crystal & theory & d(Ta–Si) of the new bond in the first product [angstrom] & first-product Mayer bond order for the newly created Ta–Si bond & Hirshfeld charge of Ta in the first product [e] & new Si–Cl bond length in the second product [angstrom] & Mayer bond order (MBO) of the newly formed Si–Cl bond in the second product & q(Si) (Hirshfeld, second product) [e] \\
\hline
reaction TaCl$_{5}$(g) + Si$_{2}$H$_{6}$(g) → Ta(SiH$_{3}$)Cl$_{4}$(g) + SiH$_{3}$Cl(g) & ωB97X-D3(BJ) & 2.60 & 0.98 & 0.51 & 2.05 & 1.13 & 0.34 \\